First-principles data

We ran HSE06 on r2SCAN geometries on an O atom (neighbours Ga at 1.80 Å (which has 2 O), Ga at 1.86 Å (4 O), Zn at 2.04 Å (4 O); 3.03 Å from the defect) at an O vacancy holding one H (charge 0; as H on metal; the missing O was bonded to 2 Ga and 1 Zn; nearest metals Ga at 2.1 Å, Ga at 2.5 Å, Zn at 2.7 Å, Ga at 3.4 Å and In at 3.4 Å) in a-InGaZnO4 at a low density of 5.24 g/cm³ (remark: a learned potential made the glass; this form is never the stable one in HSE06) and found that its s-channel spin population in the atom's projector augmented-wave sphere is 0.007 electrons and its α minus β p-electron population in the atom's PAW sphere is 0.077 electrons.